amorphous HfO2 with 6.7 OH groups/nm², N atom (in C4H13HfN2O; bonded to 2 C and Hf) of the adsorbed product of the step O-Hf(NMe2)3* + H2O → O-Hf(NMe2)2(OH)* + HNMe2 (earlier: Hf(NMe2)4 binds at O-H and loses NMe2 as HNMe2), coverage = 0.84/nm2 by r2SCAN ΔSCF on r2SCAN+rVV10 geometries (remark: not checked against measurements; one small patch, and a learned potential made the glass; the product may have lower forms) -> core-level N 1s binding-energy shift (relative to N bonded to 2 C and Hf in gaseous Hf(NMe2)4) -0.58 eV, initial-state part of the N 1s shift (relative to N bonded to 2 C and Hf in gaseous Hf(NMe2)4) 0.16 eV, final-state (screening) part of the N 1s shift (relative to N bonded to 2 C and Hf in gaseous Hf(NMe2)4) -0.74 eV